Task: estimate the Boltzmann equation in r2SCAN result for orthorhombic barium orthosilicate (No. 62).
Answer: off-diagonal share of κ<sub>lat</sub> at 300 K with the r2SCAN meta-GGA 27.49 %, ratio of largest to smallest principal lattice thermal conductivity at 300 K from the phonon Boltzmann equation at the r²SCAN level 1.31, worst-direction phonon thermal conductivity k<sub>ph</sub> at 300 K (Boltzmann transport, r2SCAN) 1.02 W m⁻¹ K⁻¹, mean fractional phonon linewidth ⟨Γ/ω⟩ at T = 300 K from r²SCAN 4.8 % and BTE-calculated mean phonon thermal conductivity κ<sub>ph</sub> at 300 K using the r²SCAN functional 1.18 W m⁻¹ K⁻¹

Q: What does Boltzmann equation in r2SCAN give for CaMg3(CO3)4 (R32)?
A: The off-diagonal share of κ<sub>lat</sub> at 300 K with the r2SCAN meta-GGA is 21.11 %, the ratio of largest to smallest principal lattice thermal conductivity at 300 K from the phonon Boltzmann equation at the r²SCAN level is 1.14, the worst-direction phonon thermal conductivity k<sub>ph</sub> at 300 K (Boltzmann transport, r2SCAN) is 2.90 W m⁻¹ K⁻¹, the mean fractional phonon linewidth ⟨Γ/ω⟩ at T = 300 K from r²SCAN is 2.4 % and the BTE-calculated mean phonon thermal conductivity κ<sub>ph</sub> at 300 K using the r²SCAN functional is 3.03 W m⁻¹ K⁻¹.

Q: What does Boltzmann equation in r2SCAN give for SrZnSbF (P4/nmm)?
A: The off-diagonal share of κ<sub>lat</sub> at 300 K with the r2SCAN meta-GGA is 5.28 %, the ratio of largest to smallest principal lattice thermal conductivity at 300 K from the phonon Boltzmann equation at the r²SCAN level is 2.53, the worst-direction phonon thermal conductivity k<sub>ph</sub> at 300 K (Boltzmann transport, r2SCAN) is 1.25 W m⁻¹ K⁻¹, the mean fractional phonon linewidth ⟨Γ/ω⟩ at T = 300 K from r²SCAN is 3.1 % and the BTE-calculated mean phonon thermal conductivity κ<sub>ph</sub> at 300 K using the r²SCAN functional is 2.52 W m⁻¹ K⁻¹.

Q: What does Boltzmann equation in r2SCAN give for Ag<sub>2</sub>SeSnTe<sub>2</sub> (No. 36)?
A: The off-diagonal share of κ<sub>lat</sub> at 300 K with the r2SCAN meta-GGA is 13.49 %, the ratio of largest to smallest principal lattice thermal conductivity at 300 K from the phonon Boltzmann equation at the r²SCAN level is 1.13, the worst-direction phonon thermal conductivity k<sub>ph</sub> at 300 K (Boltzmann transport, r2SCAN) is 0.61 W m⁻¹ K⁻¹, the mean fractional phonon linewidth ⟨Γ/ω⟩ at T = 300 K from r²SCAN is 7.7 % and the BTE-calculated mean phonon thermal conductivity κ<sub>ph</sub> at 300 K using the r²SCAN functional is 0.64 W m⁻¹ K⁻¹.

Task: estimate the Boltzmann equation in r2SCAN result for Cu<sub>2</sub>HgS<sub>4</sub>Si (No. 31).
Answer: off-diagonal share of κ<sub>lat</sub> at 300 K with the r2SCAN meta-GGA 9.90 %, ratio of largest to smallest principal lattice thermal conductivity at 300 K from the phonon Boltzmann equation at the r²SCAN level 1.46, worst-direction phonon thermal conductivity k<sub>ph</sub> at 300 K (Boltzmann transport, r2SCAN) 1.18 W m⁻¹ K⁻¹, mean fractional phonon linewidth ⟨Γ/ω⟩ at T = 300 K from r²SCAN 4.1 % and BTE-calculated mean phonon thermal conductivity κ<sub>ph</sub> at 300 K using the r²SCAN functional 1.47 W m⁻¹ K⁻¹

Q: What does Boltzmann equation in r2SCAN+rVV10 give for TlPd2Te3 (P-3m1)?
A: The off-diagonal share of κ<sub>lat</sub> at 300 K with the r2SCAN meta-GGA is 5.60 % and the mean fractional phonon linewidth ⟨Γ/ω⟩ at T = 300 K from r²SCAN is 1.7 %.

Q: What does Boltzmann equation in r2SCAN give for LaSeF (P63/mmc)?
A: The off-diagonal share of κ<sub>lat</sub> at 300 K with the r2SCAN meta-GGA is 1.68 %, the ratio of largest to smallest principal lattice thermal conductivity at 300 K from the phonon Boltzmann equation at the r²SCAN level is 1.08, the worst-direction phonon thermal conductivity k<sub>ph</sub> at 300 K (Boltzmann transport, r2SCAN) is 4.91 W m⁻¹ K⁻¹, the mean fractional phonon linewidth ⟨Γ/ω⟩ at T = 300 K from r²SCAN is 1.3 % and the BTE-calculated mean phonon thermal conductivity κ<sub>ph</sub> at 300 K using the r²SCAN functional is 5.18 W m⁻¹ K⁻¹.

Task: estimate the Boltzmann equation in r2SCAN result for Bi<sub>2</sub>MnO<sub>6</sub>Sc (No. 15).
Answer: off-diagonal share of κ<sub>lat</sub> at 300 K with the r2SCAN meta-GGA 21.91 % and mean fractional phonon linewidth ⟨Γ/ω⟩ at T = 300 K from r²SCAN 3.4 %